Calculated properties

transition-state theory on r²SCAN+rVV10 (no better than guessing on published processes) predicts that the initial uptake of (benzene)(1,3-cyclohexadiene)ruthenium with no inhibitor on bare Ru(0001) vs. hydroxylated monoclinic ZrO2(-111) (4.5 bridging OH nm⁻²) (precursor at 10 Pa) (remark: this method missed its lab check on sticking probabilities; first steps on ideal surfaces, not a film's selectivity; the limits are for a further step that takes 1 s or no time; this approach missed its lab check on selectivity; uptake on Ru(0001) may be too high; uptake on ZrO2 may be too low) has a lower bound on log10(r_uptake on Ru(0001) / r_uptake on ZrO2) at 150 °C of 9.4, a lower bound on log10(r_uptake on Ru(0001) / r_uptake on ZrO2) at 250 °C of 8.8, a lower bound on log10(r_uptake on Ru(0001) / r_uptake on ZrO2) at 350 °C of 8.3, a maximum log10 ratio of uptake rates, Ru(0001) over ZrO2, at 150 °C (upper bound) of 19.3, a maximum log10 ratio of uptake rates, Ru(0001) over ZrO2, at 250 °C (upper bound) of 16.8 and a maximum log10 ratio of uptake rates, Ru(0001) over ZrO2, at 350 °C (upper bound) of 14.9.